DFT results

crystal; space group; system; method; remark; electron effective mass [electron masses]
AlAs₆B₄Ga; Cm, #8; -; PBE; -; 0.35
Se₃TeW₂; P2₁/m, #11; -; PBE+D3(BJ); -; 0.54
HfS₄Sn; Imma, #74; -; r2SCAN; -; 0.24
N₂OTi₂; Cc, #9; -; PBEsol; doubtful; 1.40
Cl₅Cs₂FSi; I4mm, #107; -; r2SCAN+rVV10; -; 0.66
NaLiTaNbO6; R3; -; PBEsol; -; 1.03
ILiO₄; I4₁/a, #88; two-dimensional (2D) nanosheet, 2L; PBE+D3(BJ); -; 0.83
Al₃N₄Sc; P-43m, #215; -; PBE; -; 0.71
BiS₃Sb; P2₁/m, #11; two-dimensional (2D) nanosheet, 1L; LDA; -; 0.16
Br₃Cl₃Cs₂Sn; Fmm2, #42; -; LDA; -; 0.34
Cu₂InO₄Sc; C2/m, #12; -; PBE+U; -; 0.48
Cd₆S₅Se; P1, #1; -; PBEsol; -; 0.10
PS₃Zn; C2/m, #12; -; rev-vdW-DF2; -; 0.27
Cl₂N₂TiZr; P2/m, #10; -; LDA+U; -; 1.28
YSc2Al2N5; C2/m; -; PBEsol; doubtful; 0.30
AlLu₂O₉Y₃; P31m, #157; -; r2SCAN; doubtful; 1.65